crystal, symmetry, system, functional, remark, result, expt.
PuAl2, Fd-3m, -, r2SCAN meta-GGA, not the ground state, E_f -0.52 eV atom⁻¹, formation enthalpy -141.9 kJ/mol
MnNi₇, I4/mmm, -, DFT (PBEsol), -, volumetric mass density 9.116 g/cm^3; average distance from each atom to its closest neighbor 2.441 Å; unit-cell edge length a 3.480 Å; c-axis length 14.02 Å; average Ni-site bond length (8 nearest neighbors) 2.456 Å, -
LaInGeN2O2, P3m1, -, HSE06 hybrid DFT, -, computed electronic band gap 1.90 eV, -
Hf₂Zr₂S₅Se₃, Pm, "+3% shear, axes [100] and [010]", r2SCANh, -, computed electronic band gap 1.23 eV, -